PBE gives SeYb in Fm-3m (at the lattice parameters of YbS) (remark: 4f levels left out) a calculated Eg (direct) of 2.373 eV. GLLB-SC predicts that O4SiTi in Cmmm (-1.5% (001) biaxial strain) has a calculated Eg (direct) of 3.084 eV. GW (G0W0@PBE) gives ScBN2 in P3m1 a calculated Eg (direct) of 2.978 eV. PBEsol gives La2S2Te in P-3m1 a calculated Eg (direct) of 2.069 eV.